With HISS, we obtain for Zr₄WZn₃ (#123) a N(E) within ~0.4 eV of E_F of 0.536 states/eV per atom.
With GGA-PBEsol, we obtain for SnSTe (#5) a N(E) within ~0.4 eV of E_F of 0.334 states/eV per atom.